{"compound": "RhPtZnGa", "space_group": "Pmmm", "method": "r2SCAN", "zz component of the Ga electric-field-gradient tensor in its principal axis system [×10²¹ V/m²]": 2.06, "Ga quadrupolar asymmetry parameter η_Q": 0.18, "magnitude of C_Q(Ga) [MHz]": 8.50, "highest pure quadrupole resonance frequency of gallium [MHz]": 4.27}
{"compound": "CsNa3(NO3)4", "space_group": "R32, #155", "method": "r2SCAN", "zz component of the Cs electric-field-gradient tensor in its principal axis system [×10²¹ V/m²]": -10.3, "Cs quadrupolar asymmetry parameter η_Q": 0.00, "magnitude of C_Q(Cs) [MHz]": 0.851, "highest pure quadrupole resonance frequency of cesium [MHz]": 0.182, "zz component of the Na electric-field-gradient tensor in its principal axis system [×10²¹ V/m²]": 0.33, "Na quadrupolar asymmetry parameter η_Q": 0.83}
{"compound": "CaLa4P5", "space_group": "Immm, #71", "method": "r²SCAN+rVV10", "zz component of the Ca electric-field-gradient tensor in its principal axis system [×10²¹ V/m²]": -0.38, "Ca quadrupolar asymmetry parameter η_Q": 0.86, "magnitude of C_Q(Ca) [MHz]": 0.378, "highest pure quadrupole resonance frequency of calcium [MHz]": 0.075}
{"compound": "Hf4WZn3", "space_group": "P4/mmm, #123", "method": "r2SCAN", "zz component of the W electric-field-gradient tensor in its principal axis system [×10²¹ V/m²]": 26.9, "W quadrupolar asymmetry parameter η_Q": 0.00}
{"compound": "BaSc4O6", "space_group": "Cmcm, #63", "method": "r2SCAN", "zz component of the Ba electric-field-gradient tensor in its principal axis system [×10²¹ V/m²]": -11.6, "Ba quadrupolar asymmetry parameter η_Q": 0.50, "magnitude of C_Q(Ba) [MHz]": 66.2, "highest pure quadrupole resonance frequency of barium [MHz]": 34.5}
{"compound": "Sr3ZnIn2", "space_group": "Cmmm, #65", "method": "r2SCAN", "zz component of the Zn electric-field-gradient tensor in its principal axis system [×10²¹ V/m²]": -1.36, "Zn quadrupolar asymmetry parameter η_Q": 0.53, "magnitude of C_Q(Zn) [MHz]": 4.02, "highest pure quadrupole resonance frequency of zinc [MHz]": 1.15, "zz component of the In electric-field-gradient tensor in its principal axis system [×10²¹ V/m²]": 1.03, "In quadrupolar asymmetry parameter η_Q": 0.46}
{"compound": "ZnGa4As4S", "space_group": "R3m, #160", "method": "r2SCAN", "zz component of the Zn electric-field-gradient tensor in its principal axis system [×10²¹ V/m²]": -4.10, "Zn quadrupolar asymmetry parameter η_Q": 0.00, "magnitude of C_Q(Zn) [MHz]": 12.1, "highest pure quadrupole resonance frequency of zinc [MHz]": 3.63, "zz component of the S electric-field-gradient tensor in its principal axis system [×10²¹ V/m²]": 2.98, "S quadrupolar asymmetry parameter η_Q": 0.00}
{"compound": "Ba4BiSbN", "space_group": "I4mm, #107", "method": "r²SCAN+rVV10", "zz component of the Bi electric-field-gradient tensor in its principal axis system [×10²¹ V/m²]": -12.4, "Bi quadrupolar asymmetry parameter η_Q": 0.00, "magnitude of C_Q(Bi) [MHz]": 126, "highest pure quadrupole resonance frequency of bismuth [MHz]": 21.0, "zz component of the Sb electric-field-gradient tensor in its principal axis system [×10²¹ V/m²]": -4.49, "Sb quadrupolar asymmetry parameter η_Q": 0.00}
{"compound": "RuAsP", "space_group": "Pmn21", "method": "r2SCAN", "zz component of the Ru electric-field-gradient tensor in its principal axis system [×10²¹ V/m²]": 15.7, "Ru quadrupolar asymmetry parameter η_Q": 0.87, "magnitude of C_Q(Ru) [MHz]": 174, "highest pure quadrupole resonance frequency of ruthenium [MHz]": 47.1, "zz component of the As electric-field-gradient tensor in its principal axis system [×10²¹ V/m²]": -18.2, "As quadrupolar asymmetry parameter η_Q": 0.87}
{"compound": "barium selenite (BaSeO3)", "space_group": "P21/m, #11", "method": "r2SCAN", "zz component of the Ba electric-field-gradient tensor in its principal axis system [×10²¹ V/m²]": -6.41, "Ba quadrupolar asymmetry parameter η_Q": 0.07, "magnitude of C_Q(Ba) [MHz]": 36.6, "highest pure quadrupole resonance frequency of barium [MHz]": 18.3, "zz component of the Se electric-field-gradient tensor in its principal axis system [×10²¹ V/m²]": -34.5, "Se quadrupolar asymmetry parameter η_Q": 0.03}
{"compound": "Tutton salt Tl2Mn(SeO4)2·6H2O", "method": "r²SCAN+U", "zz component of the Tl electric-field-gradient tensor in its principal axis system [×10²¹ V/m²]": -3.51, "Tl quadrupolar asymmetry parameter η_Q": 0.77, "zz component of the Mn electric-field-gradient tensor in its principal axis system [×10²¹ V/m²]": -2.53, "Mn quadrupolar asymmetry parameter η_Q": 0.59, "magnitude of C_Q(Mn) [MHz]": 20.2, "highest pure quadrupole resonance frequency of manganese [MHz]": 5.73}
{"compound": "Ni2TaIn", "space_group": "P4/mmm, #123", "method": "r2SCAN", "zz component of the Ni electric-field-gradient tensor in its principal axis system [×10²¹ V/m²]": -2.74, "Ni quadrupolar asymmetry parameter η_Q": 0.00, "magnitude of C_Q(Ni) [MHz]": 10.7, "highest pure quadrupole resonance frequency of nickel [MHz]": 5.36, "zz component of the Ta electric-field-gradient tensor in its principal axis system [×10²¹ V/m²]": 13.5, "Ta quadrupolar asymmetry parameter η_Q": 0.00}